First-principles data

- CoCuV in I4mm, No. 107, (100) facet, 4.5 Å film: DFT (PBE) magnetic moment per atom 0.29 μ_B/atom
- molybdenum disilicide (MoSi₂), film with its surfaces parallel to the (100) planes, about 8 Å thick, with Nb for the outermost Mo: DFT (PBEsol) magnetic moment per atom 0.05 μ_B/atom
- Co₃NTi in Pm3̄m, No. 221: WC magnetic moment per atom 0.46 μ_B/atom
- Cu3Au-type MnPt₃, (111) facet, 4.5 Å film: revPBE magnetic moment per atom 1.16 μ_B/atom
- Co₂MnTi in Fm3̄m, No. 225, (110) facet, 6.0 Å film: DFT (r2SCAN) (remark: doubtful) magnetic moment per atom 1.16 μ_B/atom
- cobalt aluminide (CoAl) in R3̄m, No. 166: DFT (PBEsol) magnetic moment per atom 0.32 μ_B/atom
- AlMnNi in P6₃/mmc, No. 194, (112̄0) facet, 6.2 Å film: DFT (PBE) magnetic moment per atom 1.20 μ_B/atom
- CdNi₄O₈Zn in F4̄3m, No. 216: DFT (LDA) magnetic moment per atom 0.26 μ_B/atom
- AsMnPt in F4̄3m, No. 216: DFT (PBEsol) magnetic moment per atom 1.33 μ_B/atom
- CuNi3, (111) film, about 8 Å thick: DFT (PBE) magnetic moment per atom 0.38 μ_B/atom
- CoNi3Pd4 in R-3m: DFT (PBEsol) magnetic moment per atom 0.69 μ_B/atom
- CoMn₂O₃ in Immm, No. 71, (001) facet, 8.9 Å film: DFT (PBEsol) magnetic moment per atom 1.95 μ_B/atom
- GaMnNi₂ in I4/mmm, No. 139, (100) facet, 5.6 Å film: DFT (PBE) magnetic moment per atom 1.06 μ_B/atom
- CoAgCu in I4mm, (110) surface, 9.2 Å film: PW91 magnetic moment per atom 0.56 μ_B/atom
- D019 Fe₃Ga: DFT (r2SCAN) magnetic moment per atom 1.77 μ_B/atom
- chromium(III) oxychloride (CrOCl) in Pmmn, No. 59: DFT (PBE) magnetic moment per atom 1.00 μ_B/atom